First-principles data

Q: What does DFT-r2SCAN give for a (1 0 0)-oriented YVO<sub>4</sub> surface (P2<sub>1</sub>/c, monoclinic)?
A: The surface energy σ is 0.6 J/m^2.

Task: estimate the DFT-r2SCAN result for Ag<sub>2</sub>ZnSiO<sub>4</sub> (Pc, monoclinic).
Answer: net spin moment 0.0 Bohr magnetons per atom